At the DFT-HSE06 level, the SnSSe (110) surface (space group No. 216) (t_film = 9.4 Å) shows a surface energy of 0.39 J/m².
At the HISS level, rhodium replacing palladium (Rh(Pd)) in delafossite PdCoO₂ (space group No. 166) (25% Rh doping) shows a density of states within about 0.4 eV of the Fermi level of 0.103 states/eV per atom.
According to DFT (LDA), Zr₂Mo₂SiGe (space group No. 11) has a density of states within about 0.4 eV of the Fermi level of 0.483 states/eV per atom.
According to r²SCAN+SOC, a neutral missing tin atom (v(Sn)) in TiRh₂Sn (space group No. 139) (32-atom simulation cell, with respect to the elemental phases) has a formation energy of 2.38 eV.
According to SevenNet-0 (machine-learned potential), Mg₆MnGa₂ (space group No. 189) (remark: not the ground state; without LO-TO splitting) has a highest zone-center phonon frequency of 213 cm⁻¹.
At the DFT-PBEsol level, copper replacing platinum (Cu(Pt)) (site 1 of 3) in Y₂Pt₄Al₃Sn (space group No. 21) (1 out of 12) shows a lattice constant a of 5.993 Å, a lattice constant b of 5.877 Å, a lattice constant c of 10.59 Å, a mean distance from the doped site to its 4 nearest neighbours of 2.443 Å and a change in volume per atom of 0.058 %.
At the PET-OMAD-S (machine-learned potential) level, neutral interstitial lead (Pbᵢ) in PbSn₃S₄ (space group No. 6) (32-atom simulation cell, with respect to the elemental phases) (remark: doubtful: it includes the strain energy of another functional's geometry) shows a formation energy of 2.05 eV.
At the PET-OMat-S (machine-learned potential) level, the YNiGa₂ (001) surface (space group No. 63) (t_film = 13.1 Å) shows a surface energy of 1.34 J/m².
According to DFT-PBEsol, the Ni₂CuIn (100) surface (space group No. 119) (t_film = 5.6 Å) has a density of states within about 0.2 eV of the Fermi level of 1.018 states/eV per atom.
At the DFT-r2SCAN level, a neutral missing molybdenum atom (v(Mo)) (site 1 of 2) in Mo₄AlGeC₂ (space group No. 187) (32-atom simulation cell) shows a mean outward shift of the defect site's first shell of neighbours of -0.072 Å and a largest shift of a host atom of 0.082 Å.
According to DFT-HSE06, a neutral missing iron atom (v(Fe)) in LaFeCoB₂ (space group No. 119) (25-atom simulation cell) has a density of states within about 0.4 eV of the Fermi level of 0.356 states/eV per atom.
At the r²SCAN+SOC level, Ti₄CoRu₅Ir₂Al₄ (space group No. 44) (middle dopant pair) (remark: doubtful: it includes the strain energy of another functional's geometry) shows an interaction energy of the pair (negative for attraction) of 0.165 eV.